{"formula": "reaction HfCpN* → HfN* + (Cp)* on Hf/N-terminated HfN(100)", "xc": "rev-vdW-DF2", "remark": "DFT didn't follow the whole path", "hafnium-carbon distance in the activated complex (bond being broken) [Å]": 2.98, "magnitude of the imaginary vibrational wavenumber at the saddle point, slab kept rigid [cm^-1]": 85, "Bader charge on the adsorbate in the transition state (net) [e]": -1.07, "ΔZPE‡ (forward) [eV]": -0.07}